Computed values

We ran rev-vdW-DF2 on Ni substituting for one Cu atom in the first layer of the Cu(110) surface (remark: this method missed its lab check on pure metals) and found that its substitution energy E<sub>sub</sub> (Ni from FM bulk Ni, Cu to bulk Cu) is 0.43 eV and its E<sub>seg</sub> (vs. equivalent site 3.7 Å deep, negative when this site is preferred) is 0.48 eV.
We ran r²SCAN+rVV10 on Pt2 cluster adsorbed on clean AlN(10-10) (most favorable stacked or standing-up configuration) and found that its shortest Pt-Pt distance in the cluster is 2.33 Å, its shortest distance to a surface N atom is 2.05 Å, its q<sub>B</sub>(cluster) is -0.40 e, its net Hirshfeld spin moment of the cluster is 1.9 μ_B and its cluster–substrate binding energy excluding the relaxation of the detached cluster (positive = bound) is 3.53 eV.
We ran rev-vdW-DF2//r²SCAN+rVV10 on H2 adsorbed on a-Al<sub>2</sub>O<sub>3</sub> with chemisorbed Mo(NtBu)2(NMe2) (OH: 7.2 nm⁻², bound through O, formed from Mo(NtBu)2(NMe2)2 + O-H* with HNMe2 released) (2.22 nm² supercell) (remark: not checked against measurements; one patch of a glass that a learned potential made; the precursor's own reaction is doubtful; the slab has a lower form) and found that its molecular E<sub>ads</sub>, negative for exothermic adsorption is -0.08 eV.
When H<sub>2</sub>* on O-precovered Rh(111), 7.9 O nm⁻² (surface cell area 1.01 nm²) is calculated with r²SCAN+rVV10//rev-vdW-DF2 (remark: the same calculation in rev-vdW-DF2 missed its lab check on clean surfaces; the slab's lower magnetic state isn't used), the binding energy to the surface (negative if bound) is -0.08 eV.
When a vacuum-separated HfO<sub>2</sub> (110) slab containing 8 cation planes and constructed from the tetragonal structure (space group P42/nmc) (hkl for a 3.6 × 3.6 × 5.2 Å cell, adsorbate-free, in-plane cell optimized, areas quoted as cleaved) is calculated with one-shot HSE06 on r²SCAN+rVV10 orbitals and geometries (remark: not checked against measurements; the k-mesh can miss a band edge), the average ionization potential of the two surfaces is 8.48 eV, the EA (average of both surfaces) is 3.04 eV and the computed energy band gap (counting any surface states) is 5.45 eV.
We ran HSE06 on r²SCAN geometries on a Ga atom (bonded to 5 O at 1.88 to 2.05 Å) in amorphous InGaZnO<sub>4</sub> generated with a cooling rate of 3 K/ps (no defects, quench #8) (remark: such values missed their lab check; a learned potential made the glass) and found that its ⁷¹Ga QCC (C_Q) is 26.6 MHz.
When H at an interstitial site in amorphous In-Ga-Zn oxide (In:Ga:Zn = 3:1:1 at. ratio) (average for O sites with 3 In nearest neighbors) is calculated with DFT (r2SCAN) (remark: a learned potential made the glass; not checked against measurements), the E − ⟨E⟩ over O sites at q = +1 is -0.26 eV.
We ran r²SCAN+rVV10//rev-vdW-DF2 on H<sub>2</sub>O* on O-precovered Ir(111), 5.8 O nm⁻² (surface cell area 1.03 nm²) (remark: the same calculation in rev-vdW-DF2 missed its lab check on clean surfaces) and found that its binding energy to the surface (negative if bound) is -0.98 eV and its adsorption energy penalty vs. the clean surface (positive = weaker binding) is -0.29 eV.